Calculated properties

Compound, System, Method, Remark, Result
aqueous HF–HCl etching of the Si-O bond of Si(OH)2-O in the ring cluster Si(OH)2O(SiH2O) (model of strained SiO2), "3 further explicit waters, etchant at 1 mol/L, its parts already together, associative path", PBE0-D3(BJ)/SMD//B3LYP-D4, this method missed its lab check, "G_rel of the reactant complex (RC) at 25 °C, with the infinitely separated reactants set to zero 10.0 kJ mol⁻¹; Gibbs free energy of the first transition state (Si-F bond formation) relative to the separated reactants at 25 °C 29.3 kJ mol⁻¹; Gibbs free energy change from the separated reactants to the product complex at 25 °C -106.9 kJ mol⁻¹"
"cleavage of the Sn–O bond between Sn(OH)3 and OZn(OH)(H2O)2 by HF2⁻ in aqueous solution (cluster model, In/Ga/Zn/Sn oxide such as IGZO or ITO)", "3 further explicit waters, etchant at 1 mol/L, a path on which the metal first binds the new group", PBE0-D3(BJ)/SMD//B3LYP-D4, "this method missed its lab check; includes the metal's uptake of water; the metal may hold too few waters; forms with a further bridge, which can be much lower, were left out", "G_rel of the reactant complex (RC) at 25 °C, with the infinitely separated reactants set to zero -88.7 kJ mol⁻¹; Gibbs free energy of the first transition state (Sn-F bond formation) relative to the separated reactants at 25 °C -50.0 kJ mol⁻¹"
the aqueous cleavage of the Si-Sb bond of SiH2(OH)-SbH2 (a cluster model of antimony-doped silicon) by NH2O⁻, "3 further explicit waters, etchant at 1 mol/L, associative path", LC-ωPBE-D3(BJ)/SMD//B3LYP-D4, this method missed its lab check, "G_rel of the reactant complex (RC) at 25 °C, with the infinitely separated reactants set to zero -19.7 kJ mol⁻¹; Gibbs free energy of the first transition state (Si-O bond formation) relative to the separated reactants at 25 °C 17.7 kJ mol⁻¹; Gibbs energy change from the separated reactants to the first intermediate (adduct) at 25 °C -21.2 kJ mol⁻¹; Gibbs free energy change ΔG on going from the separated reactants to the second TS (Si–Sb scission) at 25 °C -7.4 kJ mol⁻¹; free energy of intermediate 2, with the bond cleaved and a new group on the centre, relative to the isolated reactants at 25 °C -37.6 kJ mol⁻¹; G(TS3, H transfer) − G(isolated reactants) at 25 °C -10.4 kJ mol⁻¹"
aqueous oxidation of the Si-H bond of Si-H on the dimer of a nine-atom cage cut from Si(100) and capped with H (a cluster model of silicon) by peracetic acid with HF, "3 further explicit waters, etchant at 1 mol/L, its parts already together, one-step oxidation", ωB97M-V/C-PCM//B3LYP-D4, this method missed its lab check, "G_rel of the reactant complex (RC) at 25 °C, with the infinitely separated reactants set to zero 25.8 kJ mol⁻¹; Gibbs energy of activation Δ‡G from separate reactants (T = 25 °C, making Si–O and H–O, breaking Si–H and O–O, transferring 4 H) 141.1 kJ mol⁻¹; Gibbs free energy change from the separated reactants to the product complex at 25 °C -382.1 kJ mol⁻¹"
aqueous-phase reaction SiF3-OSi(OH)3 + H2O (+ CH3COOH) breaking the Si-O bond (cluster model of SiO2), "3 further explicit waters, etchant at 1 mol/L, associative path", ωB97M-V/C-PCM//B3LYP-D4, this method missed its lab check, "G_rel of the reactant complex (RC) at 25 °C, with the infinitely separated reactants set to zero 17.6 kJ mol⁻¹; Gibbs free energy of the first transition state (Si-O bond formation) relative to the separated reactants at 25 °C 22.9 kJ mol⁻¹; Gibbs energy change from the separated reactants to the first intermediate (adduct) at 25 °C 11.9 kJ mol⁻¹; Gibbs energy at 25 °C of the second transition state, where the silicon–oxygen bond forms, referenced to infinitely separated reactants 34.2 kJ mol⁻¹; relative free energy at 25 °C of the adduct formed as the second intermediate, with the sum of the isolated reactants set to zero 20.2 kJ mol⁻¹; relative Gibbs energy of intermediate 3 (adduct, 25 °C, separated reactants = 0) 32.4 kJ mol⁻¹"
the aqueous cleavage of the Hf-N bond of Hf(OH)3-NH2 (a cluster model of the oxidised surface of a nitride of Hf) by HF with H3O⁺, "3 further explicit waters, etchant at 1 mol/L, its parts already together, a path on which the metal first binds the new group", LC-ωPBE-D3(BJ)/SMD//B3LYP-D4, this method missed its lab check; includes the metal's uptake of water; the metal may hold too few waters, "G_rel of the reactant complex (RC) at 25 °C, with the infinitely separated reactants set to zero -173.0 kJ mol⁻¹; Gibbs free energy of the first transition state (Hf-F bond formation) relative to the separated reactants at 25 °C -129.9 kJ mol⁻¹; ΔG of the intermediate vs. separated reactants (bond intact, new ligand other than H2O on the metal, 25 °C) -200.0 kJ mol⁻¹; Gibbs free energy change ΔG on going from the separated reactants to the second TS (Hf–N scission) at 25 °C -155.0 kJ mol⁻¹; Gibbs free energy change from the separated reactants to the product complex at 25 °C -213.6 kJ mol⁻¹"
In-P bond breaking by H2O in the water-solvated In(OH)2(H2O)-PH2 cluster model of InP, "3 further explicit waters, in pure water, hydrolysis", ωB97M-V/C-PCM//B3LYP-D4, this method missed its lab check; includes the metal's uptake of water; the metal may hold too few waters, "G_rel of the reactant complex (RC) at 25 °C, with the infinitely separated reactants set to zero -23.5 kJ mol⁻¹; Gibbs free energy change from the separated reactants to the product complex at 25 °C 12.6 kJ mol⁻¹"
Si-O bond cleavage in Si(OH)3-OH by HF2⁻ in aqueous solution, "6 further explicit waters, etchant at 1 mol/L, associative path", LC-ωPBE-D3(BJ)/SMD//B3LYP-D4, this method missed its lab check, "G_rel of the reactant complex (RC) at 25 °C, with the infinitely separated reactants set to zero 17.3 kJ mol⁻¹; Gibbs free energy of the first transition state (Si-F bond formation) relative to the separated reactants at 25 °C 54.0 kJ mol⁻¹; Gibbs energy change from the separated reactants to the first intermediate (adduct) at 25 °C 41.2 kJ mol⁻¹; relative free energy at 25 °C of the adduct formed as the second intermediate, with the sum of the isolated reactants set to zero 27.4 kJ mol⁻¹; ΔG(separated reactants → Si-O cleavage TS3) at 25 °C 35.9 kJ mol⁻¹; Gibbs free energy change from the separated reactants to the product complex at 25 °C 1.4 kJ mol⁻¹"
the aqueous cleavage of the Al-O bond of AlF2(H2O)-OAl(OH)2(H2O) (a cluster model of Al2O3) by HF2⁻, "3 further explicit waters, etchant at 1 mol/L, a path on which the metal first binds the new group", LC-ωPBE-D3(BJ)/SMD//B3LYP-D4, "this method missed its lab check; includes the metal's uptake of water; the metal may hold too few waters; forms with a further bridge, which can be much lower, were left out", "G_rel of the reactant complex (RC) at 25 °C, with the infinitely separated reactants set to zero -31.5 kJ mol⁻¹; relative Gibbs free energy of TS1 (Al-F bond forming and 2 H transfers, 25 °C, separated reactants set to zero) -1.0 kJ mol⁻¹; ΔG of the second intermediate vs. separated reactants (bond intact, new ligand other than H2O on the metal, 25 °C) -64.4 kJ mol⁻¹"
cleavage of the Si–O bond in the cluster model Si(NH2)(OH)2–OSiH3 of silicon oxynitride by HF with HCl in water, "3 further explicit waters, etchant at 1 mol/L, its parts already together, associative path", ωB97M-V/C-PCM//B3LYP-D4, this method missed its lab check, "G_rel of the reactant complex (RC) at 25 °C, with the infinitely separated reactants set to zero -35.7 kJ mol⁻¹; Gibbs free energy of the first transition state (Si-F bond formation) relative to the separated reactants at 25 °C -17.4 kJ mol⁻¹; Gibbs energy change from the separated reactants to the first intermediate (adduct) at 25 °C -53.6 kJ mol⁻¹; G(TS2) − G(separated reactants) for H transfer at 25 °C -30.3 kJ mol⁻¹; relative free energy at 25 °C of the adduct formed as the second intermediate, with the sum of the isolated reactants set to zero -27.5 kJ mol⁻¹; ΔG(separated reactants → Si-O cleavage TS3) at 25 °C -22.5 kJ mol⁻¹"
Al–N bond breaking in AlCl2(H2O)-NHAl(OH)2(H2O) (AlN model cluster) by H2O2(aq) with its O–O bond retained, "3 further explicit waters, etchant at 1 mol/L, a path on which the metal first binds the new group", PBE0-D3(BJ)/SMD//B3LYP-D4, "this method missed its lab check; includes the metal's uptake of water; the metal may hold too few waters; forms with a further bridge, which can be much lower, were left out", "G_rel of the reactant complex (RC) at 25 °C, with the infinitely separated reactants set to zero -16.4 kJ mol⁻¹; Gibbs free energy difference ΔG at 25 °C of transition state 1 (Al-O formation accompanied by H transfer) with respect to the sum of the isolated reactants 26.1 kJ mol⁻¹; ΔG of the intermediate vs. separated reactants (bond intact, new ligand other than H2O on the metal, 25 °C) 9.9 kJ mol⁻¹; Gibbs free energy change ΔG on going from the separated reactants to the second TS (Al–N scission) at 25 °C 65.0 kJ mol⁻¹; Gibbs free energy change from the separated reactants to the product complex at 25 °C -42.7 kJ mol⁻¹"
"the aqueous cleavage of the Si-Si bond of SiHF-Si on an edge of a ten-atom cage cut from silicon and capped with H, as on a (100) face (a cluster model of silicon) by NH2O⁻", "3 further explicit waters, etchant at 1 mol/L, associative path", LC-ωPBE-D3(BJ)/SMD//B3LYP-D4, this method missed its lab check, "G_rel of the reactant complex (RC) at 25 °C, with the infinitely separated reactants set to zero 17.1 kJ mol⁻¹; Gibbs energy change from the separated reactants to the first intermediate (adduct) at 25 °C -39.2 kJ mol⁻¹; G_rel of the second TS (H transfer and Si–O bond formation, 25 °C, zero at the isolated reactants) 18.7 kJ mol⁻¹; relative free energy at 25 °C of the adduct formed as the second intermediate, with the sum of the isolated reactants set to zero 1.0 kJ mol⁻¹; Gibbs free energy of TS3 relative to separated reactants (Si–Si cleavage, 25 °C) 4.8 kJ mol⁻¹; relative free energy ΔG of the bond-cleaved intermediate Int3 bearing a new group on the centre at 25 °C (separated reactants taken as zero) -14.7 kJ mol⁻¹"
the aqueous oxidation of the Ge-H bond of Ge(SiH3)3-H (a cluster model of SiGe) by H2SO5, "3 further explicit waters, etchant at 1 mol/L, its parts already together, one-step oxidation", ωB97M-V/SMD//B3LYP-D4, this method missed its lab check, "G_rel of the reactant complex (RC) at 25 °C, with the infinitely separated reactants set to zero 35.7 kJ mol⁻¹; Gibbs free energy change from the separated reactants to the product complex at 25 °C -360.9 kJ mol⁻¹"
"Si-N bond breaking by H2O (aqueous, Si3N4 cluster model SiF3-NHSi(OH)3)", "3 further explicit waters, in pure water, associative path", PBE0-D3(BJ)/SMD//B3LYP-D4, this method missed its lab check, "G_rel of the reactant complex (RC) at 25 °C, with the infinitely separated reactants set to zero 1.0 kJ mol⁻¹; Gibbs free energy of the first transition state (Si-O bond formation) relative to the separated reactants at 25 °C 16.7 kJ mol⁻¹; Gibbs energy change from the separated reactants to the first intermediate (adduct) at 25 °C 1.9 kJ mol⁻¹; relative free energy at 25 °C of the adduct formed as the second intermediate, with the sum of the isolated reactants set to zero 7.1 kJ mol⁻¹; G(TS3, H transfer) − G(isolated reactants) at 25 °C 9.9 kJ mol⁻¹; relative Gibbs energy of intermediate 3 (adduct, 25 °C, separated reactants = 0) -19.8 kJ mol⁻¹"
HF attack on an AlF2(H2O)-NHAl(OH)2(H2O) cluster representing AlN with Al–N bond rupture in aqueous medium, "3 further explicit waters, etchant at 1 mol/L, a path on which the metal first binds the new group", ωB97M-V/SMD//B3LYP-D4, "this method missed its lab check; includes the metal's uptake of water; the metal may hold too few waters; forms with a further bridge, which can be much lower, were left out", "G_rel of the reactant complex (RC) at 25 °C, with the infinitely separated reactants set to zero -22.8 kJ mol⁻¹; Gibbs free energy of the first transition state (Al-F bond formation) relative to the separated reactants at 25 °C 0.5 kJ mol⁻¹; ΔG of the intermediate vs. separated reactants (bond intact, new ligand other than H2O on the metal, 25 °C) -47.5 kJ mol⁻¹; Gibbs free energy of TS2 (Al–N bond cleavage with H transfer) relative to the separated reactants at 25 °C -0.6 kJ mol⁻¹; Gibbs free energy change from the separated reactants to the product complex at 25 °C -105.6 kJ mol⁻¹"
"W–O scission in WO3 by NH2OH(aq) (attacking atom: O, cluster model: WO2(OH)-OWO2OH)", "3 further explicit waters, etchant at 1 mol/L, a path on which the metal first binds the new group", r²SCAN-D4/SMD//B3LYP-D4, "this method missed its lab check; includes the metal's uptake of water; the metal may hold too few waters; forms with a further bridge, which can be much lower, were left out", "G_rel of the reactant complex (RC) at 25 °C, with the infinitely separated reactants set to zero -68.7 kJ mol⁻¹; Gibbs free energy difference ΔG at 25 °C of transition state 1 (W-O formation accompanied by H transfer) with respect to the sum of the isolated reactants -52.5 kJ mol⁻¹; ΔG of the intermediate vs. separated reactants (bond intact, new ligand other than H2O on the metal, 25 °C) -78.5 kJ mol⁻¹; Gibbs free energy change ΔG on going from the separated reactants to the second TS (W–O scission) at 25 °C -39.1 kJ mol⁻¹; Gibbs free energy change from the separated reactants to the product complex at 25 °C -44.5 kJ mol⁻¹"
"the aqueous oxidation of the Ge-Ge bond of Ge(OH)2-Ge on an edge of a ten-atom cage cut from germanium and capped with H, as on a (100) face (a cluster model of germanium) by peracetic acid", "3 further explicit waters, etchant at 1 mol/L, multistep oxidation", ωB97M-V/C-PCM//B3LYP-D4, this method missed its lab check, "G_rel of the reactant complex (RC) at 25 °C, with the infinitely separated reactants set to zero 25.3 kJ mol⁻¹; relative Gibbs free energy of TS1 (Ge-O bond forming and 2 H transfers, 25 °C, separated reactants set to zero) 79.9 kJ mol⁻¹; Gibbs energy change from the separated reactants to the first intermediate (adduct) at 25 °C 72.8 kJ mol⁻¹; G(TS2) − G(separated reactants) for H transfer at 25 °C 72.2 kJ mol⁻¹; relative free energy at 25 °C of the adduct formed as the second intermediate, with the sum of the isolated reactants set to zero 28.3 kJ mol⁻¹; Gibbs free energy change from the separated reactants to the product complex at 25 °C -333.6 kJ mol⁻¹"
aqueous-phase OH⁻ attack cleaving the Hf–N linkage of the Hf(OH)3-NHHf(OH)3 cluster representing an oxidized hafnium nitride surface, "3 further explicit waters, etchant at 1 mol/L, hydrolysis", LC-ωPBE-D3(BJ)/SMD//B3LYP-D4, "this method missed its lab check; includes the metal's uptake of water; the metal may hold too few waters; forms with a further bridge, which can be much lower, were left out", "G_rel of the reactant complex (RC) at 25 °C, with the infinitely separated reactants set to zero -208.0 kJ mol⁻¹; Gibbs free energy of activation for Hf–N bond cleavage at 25 °C relative to the separated reactants -145.0 kJ mol⁻¹; Gibbs free energy change from the separated reactants to the product complex at 25 °C -231.1 kJ mol⁻¹"
the aqueous cleavage of the Si-O bond of Si(OH)3-OC(O)CH3 (a cluster model of deposited SiO2) by HF with H3O⁺, "3 further explicit waters, etchant at 1 mol/L, its parts already together, associative path", LC-ωPBE-D3(BJ)/SMD//B3LYP-D4, this method missed its lab check, "G_rel of the reactant complex (RC) at 25 °C, with the infinitely separated reactants set to zero 25.0 kJ mol⁻¹; Gibbs free energy difference ΔG at 25 °C of transition state 1 (Si-F formation accompanied by H transfer) with respect to the sum of the isolated reactants 52.2 kJ mol⁻¹; G(adduct intermediate) − G(separated reactants) at 25 °C 14.1 kJ mol⁻¹; Gibbs free energy change from the separated reactants to the product complex at 25 °C -7.3 kJ mol⁻¹"
the aqueous cleavage of the Si-O bond of Si(C6H5)(OH)2-OSiH3 (a cluster model of a low-k film or a silane's monolayer) by acid hydrolysis with H3O⁺, "3 further explicit waters, etchant at 1 mol/L, associative path", ωB97M-V/SMD//B3LYP-D4, "this method missed its lab check; probably too high, as the hydronium must stay beside the bond", "G_rel of the reactant complex (RC) at 25 °C, with the infinitely separated reactants set to zero 29.9 kJ mol⁻¹; Gibbs free energy difference ΔG at 25 °C of transition state 1 (Si-O formation accompanied by H transfer) with respect to the sum of the isolated reactants 79.7 kJ mol⁻¹; G(adduct intermediate) − G(separated reactants) at 25 °C 76.1 kJ mol⁻¹; Gibbs free energy of TS2 (Si–O bond cleavage with H transfer) relative to the separated reactants at 25 °C 76.4 kJ mol⁻¹; Gibbs free energy change from the separated reactants to the product complex at 25 °C 49.9 kJ mol⁻¹"
OH⁻/N(CH3)4⁺ attack on the Si–N bond of Si(OSiH3)3–NHSiH3 (SiON cluster model) in water, "3 further explicit waters, etchant at 1 mol/L, its parts already together, associative path", LC-ωPBE-D3(BJ)/SMD//B3LYP-D4, this method missed its lab check, "G_rel of the reactant complex (RC) at 25 °C, with the infinitely separated reactants set to zero 29.5 kJ mol⁻¹; Gibbs free energy of the first transition state (Si-O bond formation) relative to the separated reactants at 25 °C 39.9 kJ mol⁻¹; G(adduct intermediate) − G(separated reactants) at 25 °C -9.8 kJ mol⁻¹; G_rel of the second TS (Si–N bond rupture with 2 H transfers, 25 °C, isolated reactants = 0) 38.4 kJ mol⁻¹; Gibbs free energy change from the separated reactants to the product complex at 25 °C -46.0 kJ mol⁻¹"
the aqueous oxidation of the Si-Ge bond of Si(OH)3-GeH3 (a cluster model of SiGe) by ClO⁻, "3 further explicit waters, etchant at 1 mol/L, one-step oxidation", r²SCAN-D4/SMD//B3LYP-D4, this method missed its lab check, "G_rel of the reactant complex (RC) at 25 °C, with the infinitely separated reactants set to zero 5.0 kJ mol⁻¹; Gibbs energy of the transition state relative to the separated reactants (Si-O forms, Ge-O forms, Si-Ge breaks and O-Cl breaks, 25 °C) 33.8 kJ/mol; Gibbs free energy change from the separated reactants to the product complex at 25 °C -438.0 kJ mol⁻¹"
the aqueous cleavage of the Si-O bond of Si(OH)2F-OSiH3 (a cluster model of SiO2) by H3PO4, "no further explicit waters, etchant at 1 mol/L, associative path", DLPNO-CCSD(T)/CBS//B3LYP-D4 plus ωB97M-V/SMD solvation, this method missed its lab check, "G_rel of the reactant complex (RC) at 25 °C, with the infinitely separated reactants set to zero 15.2 kJ mol⁻¹; Gibbs free energy of the first transition state (Si-O bond formation) relative to the separated reactants at 25 °C 43.8 kJ mol⁻¹; Gibbs energy change from the separated reactants to the first intermediate (adduct) at 25 °C 38.9 kJ mol⁻¹; G(TS2) − G(separated reactants) for H transfer at 25 °C 67.4 kJ mol⁻¹; relative free energy at 25 °C of the adduct formed as the second intermediate, with the sum of the isolated reactants set to zero 59.6 kJ mol⁻¹; ΔG(separated reactants → Si-O cleavage TS3) at 25 °C 60.6 kJ mol⁻¹"
Sn-O hydrolysis step in acidic wet etching of SnO (modeled by the Sn(OH)-OSnOH cluster) with aqueous H3O⁺, "3 further explicit waters, etchant at 1 mol/L, hydrolysis", LC-ωPBE-D3(BJ)/SMD//B3LYP-D4, "this method missed its lab check; includes the metal's uptake of water; the metal may hold too few waters; forms with a further bridge, which can be much lower, were left out", "G_rel of the reactant complex (RC) at 25 °C, with the infinitely separated reactants set to zero -108.2 kJ mol⁻¹; Gibbs free energy change from the separated reactants to the product complex at 25 °C -95.3 kJ mol⁻¹"
"the aqueous cleavage of the Si-O bond of Si(OH)-O at a corner of the cage Si4O6, whose other corners bear H (a cluster model of SiO2) by HF", "3 further explicit waters, etchant at 1 mol/L, associative path", ωB97M-V/C-PCM//B3LYP-D4, this method missed its lab check, "G_rel of the reactant complex (RC) at 25 °C, with the infinitely separated reactants set to zero 26.2 kJ mol⁻¹"
the aqueous cleavage of the Si-N bond of Si(NH2)3-NH2 (a cluster model of silicon nitride) by HF2⁻, "2 further explicit waters, etchant at 1 mol/L, associative path", PBE0-D3(BJ)/SMD//B3LYP-D4, this method missed its lab check, "G_rel of the reactant complex (RC) at 25 °C, with the infinitely separated reactants set to zero 18.8 kJ mol⁻¹; Gibbs free energy of the first transition state (Si-F bond formation) relative to the separated reactants at 25 °C 47.0 kJ mol⁻¹; Gibbs energy change from the separated reactants to the first intermediate (adduct) at 25 °C -17.6 kJ mol⁻¹; relative free energy at 25 °C of the adduct formed as the second intermediate, with the sum of the isolated reactants set to zero -16.7 kJ mol⁻¹; Gibbs free energy change ΔG on going from the separated reactants to the second TS (Si–N scission) at 25 °C 10.1 kJ mol⁻¹; Gibbs free energy change from the separated reactants to the product complex at 25 °C -55.5 kJ mol⁻¹"
HF-induced splitting of SiF3-N(CH3)2 (SiCN model cluster) at its Si–N bond with H3O⁺ as co-reactant under aqueous conditions, "3 further explicit waters, etchant at 1 mol/L, its parts already together, associative path", r²SCAN-D4/SMD//B3LYP-D4, this method missed its lab check, "G_rel of the reactant complex (RC) at 25 °C, with the infinitely separated reactants set to zero 24.3 kJ mol⁻¹; relative Gibbs free energy of TS1 (Si-F bond forming and 2 H transfers, 25 °C, separated reactants set to zero) 33.7 kJ mol⁻¹; Gibbs energy change from the separated reactants to the first intermediate (adduct) at 25 °C -68.1 kJ mol⁻¹; Gibbs energy at 25 °C of the second transition state, where the silicon–oxygen bond forms, referenced to infinitely separated reactants -49.4 kJ mol⁻¹; relative free energy at 25 °C of the adduct formed as the second intermediate, with the sum of the isolated reactants set to zero -72.1 kJ mol⁻¹; Gibbs energy of the third activated complex (breaking of the Si-N bond and transfer of H) minus that of the separated reactants at 25 °C -1.2 kJ mol⁻¹"
Ge–Se oxidation by H2O2(aq) in GeSe modeled as the GeH2(OH)-SeGeH3 cluster, "3 further explicit waters, etchant at 1 mol/L, multistep oxidation", r²SCAN-D4/SMD//B3LYP-D4, this method missed its lab check, "G_rel of the reactant complex (RC) at 25 °C, with the infinitely separated reactants set to zero 16.6 kJ mol⁻¹; relative Gibbs energy of transition state 1 with respect to the separated reactants, Se-O bond forming, O-O bond breaking and 2 H transfers, at 25 °C 71.6 kJ mol⁻¹; Gibbs energy of the first intermediate relative to the separated reactants (with the bond whole after the oxidant has split, 25 °C) -93.7 kJ/mol; G(TS2, 2 H transfers) − G(separated reactants) at 25 °C -90.6 kJ mol⁻¹; Gibbs energy of the second intermediate relative to the separated reactants (with the bond whole after the oxidant has split, 25 °C) -113.8 kJ/mol; Gibbs energy of the third transition state relative to the separated reactants (Ge-O forms, Ge-Se breaks and H transfer, 25 °C) -96.8 kJ/mol"
the aqueous cleavage of the B-O bond of B(OH)2-OSi(OH)3 (a cluster model of borosilicate glass) by acid hydrolysis with H3O⁺, "2 further explicit waters, etchant at 1 mol/L, associative path", DLPNO-CCSD(T)/CBS//B3LYP-D4 plus ωB97M-V/SMD solvation, "this method missed its lab check; probably too high, as the hydronium must stay beside the bond", "G_rel of the reactant complex (RC) at 25 °C, with the infinitely separated reactants set to zero 24.6 kJ mol⁻¹; Gibbs free energy of the first transition state (B-O bond formation) relative to the separated reactants at 25 °C 59.2 kJ mol⁻¹; Gibbs energy change from the separated reactants to the first intermediate (adduct) at 25 °C 52.1 kJ mol⁻¹; relative free energy at 25 °C of the adduct formed as the second intermediate, with the sum of the isolated reactants set to zero 68.0 kJ mol⁻¹; Gibbs energy of the third activated complex (breaking of the B-O bond and transfer of H) minus that of the separated reactants at 25 °C 73.2 kJ mol⁻¹; Gibbs free energy change from the separated reactants to the product complex at 25 °C 32.9 kJ mol⁻¹"
wet-etch reaction in which liquid water breaks the Si-Si bond of silicon modeled as a SiH(SiH3)2-SiH3 cluster, "no further explicit waters, etchant at 1 mol/L, direct path with no adduct", PBE0-D3(BJ)/SMD//B3LYP-D4, this method missed its lab check, "G_rel of the reactant complex (RC) at 25 °C, with the infinitely separated reactants set to zero 7.0 kJ mol⁻¹; Gibbs energy of the transition state relative to the separated reactants (Si-O forming, Si-Si breaking and H transfer, 25 °C) 180.5 kJ mol⁻¹; Gibbs free energy change from the separated reactants to the product complex at 25 °C -15.4 kJ mol⁻¹"
the aqueous cleavage of the Si-Si bond of Si(SiH3)(OH)2-SiH3 (a cluster model of silicon) by F⁻, "1 further explicit water, etchant at 1 mol/L, associative path", r²SCAN-D4/SMD//B3LYP-D4, "this method missed its lab check; with so few waters the separated reactants lie too high, so the etchant seems too reactive", "G_rel of the reactant complex (RC) at 25 °C, with the infinitely separated reactants set to zero -24.0 kJ mol⁻¹; Gibbs free energy of the first transition state (Si-F bond formation) relative to the separated reactants at 25 °C 0.3 kJ mol⁻¹; Gibbs energy change from the separated reactants to the first intermediate (adduct) at 25 °C -13.8 kJ mol⁻¹; ΔG‡ of TS2 (Si–Si scission, 25 °C) measured from the separated reactants -7.9 kJ mol⁻¹; free energy of intermediate 2, with the bond cleaved and a new group on the centre, relative to the isolated reactants at 25 °C -22.2 kJ mol⁻¹; G(TS3, H transfer) − G(isolated reactants) at 25 °C -23.9 kJ mol⁻¹"
aqueous-phase Si–N bond scission by F⁻/NH4⁺ in the SiN_x model cluster Si(NH2)2(OH)-NH2, "3 further explicit waters, etchant at 1 mol/L, its parts already together, associative path", LC-ωPBE-D3(BJ)/SMD//B3LYP-D4, this method missed its lab check, "G_rel of the reactant complex (RC) at 25 °C, with the infinitely separated reactants set to zero 11.8 kJ mol⁻¹; Gibbs free energy of the first transition state (Si-F bond formation) relative to the separated reactants at 25 °C 34.1 kJ mol⁻¹; G(adduct intermediate) − G(separated reactants) at 25 °C -17.6 kJ mol⁻¹; Gibbs free energy change ΔG on going from the separated reactants to the second TS (Si–N scission) at 25 °C 10.6 kJ mol⁻¹; Gibbs free energy change from the separated reactants to the product complex at 25 °C -54.7 kJ mol⁻¹"